Computed values

Q: What does MACE-MPA-0 (machine-learned potential) give for orthorhombic Al₃GaAs₃Sb (space group Amm2, no. 38)?
A: The bulk modulus K is 66 GPa.

Task: estimate the PBEsol result for CrPt5 (space group P-62m) (remark: not the ground state).
Answer: elastic stiffness constant C13 192.0 GPa, elastic stiffness constant C33 362.9 GPa, elastic stiffness constant C44 43.79 GPa, largest on-site spin moment 2.448 Bohr magnetons, Voigt-Reuss-Hill Poisson ratio ν_VRH 0.375 and polycrystalline longitudinal sound velocity 4.275 km/s

Task: estimate the r2SCAN+D3(BJ) result for trigonal SnTiSe₄ (space group P-3m1, no. 164).
Answer: a-axis lattice constant 3.698 Å, lattice constant c 12.27 Å, ρ 5.516 g/cc and average nearest-neighbor distance 2.630 Å

Q: What does PBEsol give for orthorhombic MoZr₂Si₆ (space group C222, no. 21)?
A: The calculated VBM–CBM gap is 0.00 eV.